## neodymium platinum antimonide NdPtSb [P63mc, No. 186]
r2SCAN results
atomic volume: 24.4 Å³ per atom

## pentasulfur hexanitride [C2/c, No. 15]
r2SCAN results
atomic volume: 16.8 Å³ per atom

## Y-Rh-Ag compound Y4RhAg [F-43m, No. 216]
r2SCAN results
atomic volume: 25.6 Å³ per atom

## Ni-Ir compound Ni3Ir2 [R-3m, No. 166]
r2SCAN results
atomic volume: 12.4 Å³ per atom

## Ge4S6Si [Cc, No. 9]
r²SCAN+rVV10 results
crystal density: 3.27 g/cc
energy relative to competing phases: 123 meV atom⁻¹
E_coh: 3.88 eV atom⁻¹

## copper magnesium sulfide CuMg15S16 [I4/mmm, No. 139], (100) surface plane
r2SCAN results
E_surf: 0.50 J m⁻²

## Nb-Sn compound Nb2Sn [I4/mmm, No. 139], (105) surface plane
r2SCAN results
E_surf: 1.89 J m⁻²

## Y2Ag2Zn [Immm], no spin
r2SCAN results
atomic volume: 22.5 Å³ per atom

## silver magnesium gallium selenide AgMgGaSe3 [P21, No. 4]
HSE06 results
atomic volume: 25.6 Å³ per atom

## Al24TiB7N32 [P1]
r2SCAN results
formation energy: -1.36 eV atom⁻¹

## Sr3Au4Al4 [Immm], (110) surface
r2SCAN results
E_surf: 0.75 J m⁻²

## Sc2C [P-3m1], dilute Os solute
r2SCAN results
enthalpy of solution of Os: 1.15 eV
solution energy of Os at the solubility limit: 2.16 eV
ΔV_rel(Os): 12.0 Å3
solute–vacancy binding energy of osmium: 0.17 eV

## Li-Fe-Pd compound Li2FePd3 [P4/mmm, No. 123], elements: metals
r2SCAN results
lowest E_f (antisite pair): -0.28 eV

## CBTSe [Ama2, No. 40]
HSE06 results
computed band-gap energy: 1.63 eV
measured: band gap 1.72 eV (orthorhombic)

## anti-NiAs-type niobium nitride, carbon interstitial defect
r2SCAN results
E_bind (single C interstitial): -5.06 eV
volume occupied by a single inserted C atom: 10.9 Å3
change in total magnetic moment of the cell on adding one C atom: 0.00 Bohr magnetons

## lutetium rhodium boride Lu2Rh9B6 [P6/mmm, No. 191], (11-20) surface plane
r2SCAN results
E_surf: 2.11 J m⁻²

## AsPd4Si [Pnma, No. 62], (001) surface plane
r2SCAN results
E_surf: 1.04 J m⁻²

## 2H-copper scandium oxide, (21-30) surface plane
r²SCAN+U+rVV10 results
E_surf: 1.30 J m⁻²

## BGe3V5 [P63/mcm, No. 193]
r2SCAN results
crystal density: 7.01 g/cc
energy relative to competing phases: 9 meV atom⁻¹
E_coh: 5.08 eV atom⁻¹
DOS at the Fermi level: 0.46 per eV per atom

## Ni3Pd4 [C2/m]
OFR2 results
maximum local moment m_max: 0.91 Bohr magnetons
magnetisation μ_0M: 0.47 T
absolute DOS spin polarization at E_F: 78 %
lowest energy among non-FM spin configurations, referenced to FM: 47 meV per magnetic atom

## B32In15Ir32P [C2/m, No. 12], (11-1) surface plane
r2SCAN results
E_surf: 1.32 J m⁻²

## strontium samarium gallium oxide SrSmGa3O7 [Cmm2, No. 35], (111) surface plane
r2SCAN results
E_surf: 1.23 J m⁻²

## L12 TaCo3 [Pm-3m]
OFR2 results
net magnetization: 0.00 Bohr magnetons per atom

## HfMgO12S3 [R3c, No. 161]
r2SCAN results
net magnetization: 0.00 Bohr magnetons per atom